First-principles data

Formula & System & Method & Remark & Base-10 log of the elementary-step rate constant, in s⁻¹, from the adsorbed initial state at 100 °C & Base-10 log of the elementary-step rate constant, in s⁻¹, from the adsorbed initial state at 200 °C & Base-10 log of the elementary-step rate constant, in s⁻¹, from the adsorbed initial state at 300 °C & Base-10 log of the elementary-step rate constant, in s⁻¹, from the adsorbed initial state at 400 °C \\
\hline
α-cristobalite SiO$_{2}$(101) with a single-silanol surface concentration of 4.9 × 10¹⁴ cm⁻² & reaction O-Si(SiCl3)Cl2* + H2O + NH3 → O-Si(SiCl3)Cl(OH)* + NH3·HCl (co-reactant's ligand exchange; following O-H* + Si2Cl6 → O-Si(SiCl3)Cl2* + HCl; the grafted Si is bonded to one O of the surface; SiCl3 = trichlorosilyl), simulation cell of area 1.63 nm² & transition-state theory on RPBE//r²SCAN+rVV10 & r2SCAN+rVV10 missed its lab check on barriers; the products lie above the transition state & 7.1 & 8.2 & 8.9 & 9.4 \\